First-principles data

dried a-SiO2 with strained, exposed Si sites and 1.4 free OH/nm², reaction MoO2Cl2 → MoO2Cl2* (in which the surface's O-Si bond parts) at a full inhibitor layer of (dimethylamino)trimethylsilane (bound by SiMe3(NMe2) → SiC3H9* + C2H6N*; 0.7 per nm²), lateral cell area: 1.45 nm² by rev-vdW-DF2//r2SCAN+rVV10 (remark: not checked against measurements; an unconfirmed saddle; one patch of a glass that a learned potential made; the slab has a lower form) => ΔE_TS (vs. separated reactants) 0.05 eV, activation barrier from the adsorbed state 0.80 eV
amorphous HfO2 with 6.7 OH/nm², reaction O-H* + HfCp(NMe2)3 → O-Hf(C5H5)(NMe2)2* + HNMe2 (HfCp(NMe2)3 = (cyclopentadienyl)tris(dimethylamido)hafnium) at a full inhibitor layer of methanesulfonic acid (bound by MeSO3H + OH* → CH3SO3* + H2O; 4.2 per nm²), lateral cell area: 1.19 nm² by ωB97M-V//r2SCAN+rVV10 (remark: not checked against measurements; a higher saddle may lie on the way; an unconfirmed saddle; one patch of a glass that a learned potential made) => ΔE_TS (vs. separated reactants) 1.66 eV, activation barrier from the adsorbed state 2.55 eV, inhibitor-induced shift in transition-state energy (inhibited minus uninhibited surface, each at its best site) 3.47 eV
a-Si3N4 slab terminated by NH2 (4.3 nm⁻²) and NH (4.3 nm⁻²), reaction N-H* + HfCl4 → N-HfCl3* + HCl at a full inhibitor layer of butyltrihydroxysilane (bound by Si(nBu)(OH)3 + NH2* → SiC4H11O3* + NH3; 3.4 per nm²), lateral cell area: 1.16 nm² by r2SCAN+rVV10 (remark: not checked against measurements; an unconfirmed saddle; its edge-sharing tetrahedra may be unusually reactive; one patch of a glass that a learned potential made; the slab has a lower form) => ΔE_TS (vs. separated reactants) 1.24 eV, activation barrier from the adsorbed state 2.30 eV, inhibitor-induced shift in transition-state energy (inhibited minus uninhibited surface, each at its best site) 2.53 eV
clean W(110), reaction MoCl5 → MoCl4* + Cl* at a full inhibitor layer of trimethoxy(propyl)silane (bound by Si(nPr)(OMe)3 → SiC5H13O2* + CH2O* + ½ H2; 2.0 per nm²), lateral cell area: 1.48 nm² by optB88-vdW//r2SCAN+rVV10 (remark: not checked against measurements; an unconfirmed saddle; the reference layer relaxed to a lower form) => ΔE_TS (vs. separated reactants) -1.65 eV, activation barrier from the adsorbed state 0.84 eV, inhibitor-induced shift in transition-state energy (inhibited minus uninhibited surface, each at its best site) 4.35 eV
amorphous Al2O3 with 7.2 OH per nm², reaction [C6H13S]* + Mo(CO)6 → [C6H13S]Mo(CO)5* + CO at a full inhibitor layer of hexanethiol (bound by HexSH + OH* → C6H13S* + H2O; 4.5 per nm²), 1.11 nm² cell by HSE06-D3(BJ)//r2SCAN+rVV10 (remark: not checked against measurements; from a constrained structure, not a true saddle; one patch of a glass that a learned potential made; the slab has a lower form) => ΔE_TS (vs. separated reactants) 2.76 eV, activation barrier from the adsorbed state 3.25 eV
clean Mo(110), reaction Ru(C6H6)(chd) → Ru(C6H6)* + chd* (Ru(C6H6)(chd) = (benzene)(1,3-cyclohexadiene)ruthenium), lateral cell area: 1.12 nm² by optB88-vdW//r2SCAN+rVV10 (remark: r2SCAN+rVV10 missed its lab check on barriers; from a constrained structure, not a true saddle) => ΔE_TS (vs. separated reactants) -3.46 eV
clean (100) surface of TiN, reaction [C5H9O2]* + Ru(tmm)(CO)3 → [C5H9O2]Ru(tmm)(CO)2* + CO (Ru(tmm)(CO)3 = tricarbonyl(trimethylenemethane)ruthenium) at a full inhibitor layer of pivalic acid (bound by tBuCOOH → C5H9O2* + ½ H2; 3.9 per nm²), lateral cell area: 1.78 nm² by rev-vdW-DF2//r2SCAN+rVV10 (remark: not checked against measurements; from a constrained structure, not a true saddle; the reference layer relaxed to a lower form) => ΔE_TS (vs. separated reactants) 8.97 eV
clean Ru(0001), reaction [C4H9S]* + SiH3(NiPr2) → NiPr2* + [C4H9S]SiH3 (SiH3(NiPr2) = (diisopropylamino)silane) at a full inhibitor layer of butanethiol (bound by BuSH → C4H9S* + ½ H2; 5.7 per nm²), lateral cell area: 1.57 nm² by optB88-vdW//r2SCAN+rVV10 (remark: not checked against measurements; from a constrained structure, not a true saddle) => ΔE_TS (vs. separated reactants) 6.23 eV, activation barrier from the adsorbed state 6.75 eV